{"formula": "monoclinic TiNi3Si2 (1 1 -3)", "sg": "C2/m", "xc": "RPBE", "RPBE Ead(OH) [eV]": -0.83, "energy of chlorine adsorption with the revised Perdew–Burke–Ernzerhof (RPBE) functional [eV]": -1.48, "RPBE-calculated ΔE_ads(Cl) − ΔE_ads(OH) [eV]": -0.654}
{"formula": "orthorhombic BiSc6Se4", "sg": "Cmcm", "xc": "r2SCAN+rVV10", "K0 [GPa]": 83}
{"formula": "ZrTi3N", "sg": "Pm-3m", "xc": "r²SCAN", "shear modulus G [GPa]": 68, "elastic modulus (E) [GPa]": 179}
{"formula": "NaBa3Ir2O9", "sg": "P63/mmc", "xc": "r²SCAN", "remark": "the magnetic order is undecided", "maximum local magnetic moment [μ_B]": 0.95, "saturation magnetic polarisation Js [T]": 0.00}
{"formula": "trigonal Rb2IrF6", "sg": "P-3m1", "xc": "r²SCAN", "K0 [GPa]": 30}
{"formula": "orthorhombic Li4Pd3Ga (0 0 1)", "sg": "Immm", "xc": "RPBE", "energy of hydrogen adsorption with the revised Perdew–Burke–Ernzerhof (RPBE) functional [eV]": -0.35, "energy of sulfur adsorption with the revised Perdew–Burke–Ernzerhof (RPBE) functional [eV]": -2.691, "RPBE adsorption energy of H relative to that of S [eV]": 2.34}
{"formula": "trigonal Y2ZrN3", "sg": "P-3m1", "xc": "r²SCAN", "degree of elongation of the equilibrium particle shape": 1.01, "Wulff shape flatness": 1, "relative area of the most exposed facet family in the Wulff construction [%]": 100, "area-weighted mean surface energy from the Wulff construction [J/m^2]": 1.27, "E_f of a 5 nm nanoparticle [eV atom⁻¹]": -1.808, "particle sphericity from the Wulff construction": 0.81}
{"formula": "monoclinic La4Ag3Ga", "sg": "C2/m", "case": "spin-unpolarized", "xc": "r²SCAN", "volume [A^3/atom]": 28.7}